Calculations on Ge<sub>3</sub>Si<sub>3</sub>N<sub>8</sub> in P31c (+2% isotropic strain within the (0001) plane) with DFT (r2SCAN) yield a (0001) out-of-plane strain of -1.060 %.